[HSE06 (partly with r²SCAN force constants) + T-matrix and Boltzmann transport] ZnInGaO4 (indium gallium zinc oxide) (R3m), oxygen-site nitrogen, ordered structure, O site coordinated by 3 Ga and 1 Zn, neutral charge state, 1 unpaired electron, defect concentration 1×10²⁰ cm⁻³ (remark: the same calculation in r2SCAN missed its lab check; leaves out scattering by the defect's spin or reorientation; the real, disordered material conducts heat much less well): average phonon-defect scattering rate at 0.5 THz = 0.00089 ns⁻¹, average phonon-defect scattering rate at 1 THz = 0.018 ns⁻¹, average phonon-defect scattering rate at 1.5 THz = 0.11 ns⁻¹, average phonon-defect scattering rate at 2 THz = 0.46 ns⁻¹, average phonon-defect scattering rate at 3 THz = 14 ns⁻¹, average phonon-defect scattering rate at 4 THz = 5.9 ns⁻¹
[r²SCAN on r²SCAN+rVV10 geometries] bare Ru(0001) surface, Hf atom (in C11H13Hf; bonded to H and 11 C, and to 2 Ru of the surface) of reacted HfCp2Me2 (split into C11H13Hf (on Ru) and CH3 (on Ru)), adsorbate coverage of 0.99 per nm² (remark: other products may be lower): Q_Bader of Hf (ground state) = 1.84 e, final-state Bader charge of Hf, including the core-hole charge = 1.50 e, increase in the adsorbate's Bader electron population with the core hole (an overestimate of the charge transfer) = 1.13
[r2SCAN meta-GGA] amorphous multicomponent oxide with In, Ga and Zn cations in a mole ratio of 1:3:2, Ga atom (bonded to 5 O; 3.51 Å from the defect) at an O vacancy (charge +2; the missing O was bonded to 2 In and 1 Zn; nearest metals In at 2.2 Å, In at 2.5 Å, Zn at 2.7 Å, Ga at 3.4 Å and Ga at 3.5 Å) (remark: such values missed their lab check; a learned potential made the glass; includes a lasting rearrangement of the glass): gallium-71 quadrupolar coupling C_Q = -9.8 MHz, electric-field-gradient (EFG) asymmetry η = 0.64
[CCSD(T)//ωB97X-D3(BJ)] gas-phase dissociative ionization e⁻ + PH(NMe2) → P(NMe2) + H⁺ + 2 e⁻ (remark: not checked against measurements; spin-contaminated): thermochemical threshold E_th(0 K) = 16.72 eV
[CCSD(T)//ωB97X-D3(BJ)] dissociative attachment of a free electron to an isolated OsO molecule producing Os and O⁻ (remark: not checked against measurements; some of this molecule's thresholds have a large triples correction; a ground state's spin is unsure; lacks the spin-orbit correction): thermochemical threshold E_th(0 K) = 3.59 eV
[r²SCAN-D4//PBE0-D3(BJ)] the gas-phase reaction MoOF3 → MoOF2 + F: BDE at 298 K = 471.1 kJ mol⁻¹
[RPBE] thorium at the coincidence-lattice interface between the (111) face of Ir and the (001) face of TiN, one impurity atom per 1.02 nm², near-coincidence match of 16:11 surface cells, in-plane rotation 4.3°, misfit accommodated by straining TiN 3.6% and 0.3% (remark: the same calculation in r2SCAN missed its lab check; an idealized interface, with no sites tried inside the TiN): solute-induced change in the work of separation per solute atom in the Rice-Wang model, solute on the Ir side after fracture (negative = embrittling) = -2.12 eV
[r²SCAN ΔSCF on HSE06 geometries] HfO2/SiO2 on Si(001) (model 2), O atom (bonded to 1 Si at 1.64 Å and 2 Hf at 2.23 to 2.28 Å; 0.7 Å into the amorphous HfO2 from the SiO2/HfO2 interface nearest the channel's lower face) in a stack (remark: atoms' shifts narrowly missed their lab check; one small model of the interface; includes this model's interface dipole): O 1s XPS chemical shift referenced to the mean line in the interior of the amorphous SiO2 above the channel = -1.36 eV